DFT results

* HfSi2N4 (No. 166): r²SCAN formation energy per atom -1.25 eV atom⁻¹
* CsZnPH4Br4 (No. 62): r²SCAN formation energy per atom -0.80 eV atom⁻¹
* BaSr2Mn2O6(SeO3) (No. 4): r²SCAN formation energy per atom -2.34 eV atom⁻¹
* Sc6SbSe4 (Cmcm): r²SCAN formation energy per atom -1.54 eV atom⁻¹
* Zr2As2O9 (No. 63): r²SCAN formation energy per atom -2.32 eV atom⁻¹
* K2SnCl4·H2O (Pnma): r²SCAN+rVV10 formation energy per atom -1.59 eV atom⁻¹
* In5Ga2AlAs8 (I-4m2): HSE formation energy per atom -0.39 eV atom⁻¹
* Na2SrTeI2 (I4/mmm): r²SCAN+rVV10 formation energy per atom -1.64 eV atom⁻¹
* LuV21Te22Se17S3 (Cm): r²SCAN formation energy per atom -0.71 eV atom⁻¹
* NaBaAlWO6 (No. 216): r²SCAN formation energy per atom -2.78 eV atom⁻¹
* W4ReB2P (No. 140): r²SCAN formation energy per atom -0.19 eV atom⁻¹
* CsBe2ScAl6V2O18 (No. 166): r²SCAN formation energy per atom -3.08 eV atom⁻¹
* Cd3Sn2TeI4Br4 (No. 156): r²SCAN+rVV10 formation energy per atom -0.67 eV atom⁻¹
* Fe4RhPt4B (No. 1): r²SCAN formation energy per atom -0.15 eV atom⁻¹
* Pt2In3 (P-3m1): r²SCAN formation energy per atom -0.57 eV atom⁻¹
* ZnTaReON3 (P-4m2): r²SCAN formation energy per atom -0.97 eV atom⁻¹
* Ca3CeAgV3O13 (No. 2): r²SCAN+U formation energy per atom -2.83 eV atom⁻¹
* DyZnAsO (No. 129): HSE formation energy per atom -1.97 eV atom⁻¹
* Al2CS (No. 122): r²SCAN+rVV10 formation energy per atom -0.72 eV atom⁻¹
* CaB (No. 63): r²SCAN formation energy per atom -0.21 eV atom⁻¹
* Ca7AgCu6O12Cl4 (No. 1): r²SCAN+rVV10 formation energy per atom -1.95 eV atom⁻¹
* rock-salt VC (Fm-3m): r²SCAN formation energy per atom -0.54 eV atom⁻¹ [experiment: formation enthalpy -102.6 kJ/mol (298 K)]
* Ba4Nb3O12 (No. 186): r²SCAN formation energy per atom -3.04 eV atom⁻¹
* WO3 (No. 33): r²SCAN+U formation energy per atom -2.19 eV atom⁻¹ [experiment: WO3 (monoclinic, P21/c): formation enthalpy -2.184 eV/atom (298 K)]